Simulation summary

formula	symmetry	functional	result
LiRaPO4	P31c	r2SCAN shifted to the HSE06 gap	refractive index at long wavelengths 1.65; electronic permittivity 2.71; refractive index at 589 nm 1.66; birefringence at long wavelengths 0.006; birefringence at 589 nm 0.007; Abbe number 73
CuScAs2O7	C2	r2SCAN shifted to the HSE06 gap	refractive index at long wavelengths 1.91; electronic permittivity 3.65; refractive index at 589 nm 1.99; birefringence at long wavelengths 0.156; birefringence at 589 nm 0.224; onset of direct absorption at 1 per μm 2.61 eV
NiC4O4·4H2O	C2/c	r2SCAN+U+rVV10 shifted to the HSE06 gap	refractive index at long wavelengths 1.75; electronic permittivity 3.05; refractive index at 589 nm 1.80; birefringence at long wavelengths 0.366; birefringence at 589 nm 0.431; Abbe number 16
Tl3MnSb2S6	P-1	r2SCAN shifted to the HSE06 gap	refractive index at long wavelengths 3.55; electronic permittivity 12.6; refractive index at 589 nm 4.18; birefringence at long wavelengths 0.535; birefringence at 589 nm 0.594; onset of direct absorption at 1 per μm 0.79 eV
C16H17NO5S	P-1	r2SCAN+rVV10 shifted to the HSE06 gap	refractive index at long wavelengths 1.73; electronic permittivity 3.00; refractive index at 589 nm 1.78; birefringence at long wavelengths 0.214; birefringence at 589 nm 0.255; Abbe number 17
LaAgPF	P4/nmm	r2SCAN shifted to the HSE06 gap	refractive index at long wavelengths 3.51; electronic permittivity 12.3; refractive index at 589 nm 3.96; birefringence at long wavelengths 0.641; birefringence at 589 nm 0.218; onset of direct absorption at 1 per μm 0.48 eV
Na5LiMn2(CO3)2(PO4)2	Pm	r2SCAN+U shifted to the HSE06 gap	refractive index at long wavelengths 1.58; electronic permittivity 2.49; refractive index at 589 nm 1.59; birefringence at long wavelengths 0.072; birefringence at 589 nm 0.075; Abbe number 63
RbK3Np2Te6	C2/m	r2SCAN+rVV10 shifted to the HSE06 gap	refractive index at long wavelengths 2.56; electronic permittivity 6.56; refractive index at 589 nm 2.74; birefringence at long wavelengths 0.354; birefringence at 589 nm 0.513; onset of direct absorption at 1 per μm 1.17 eV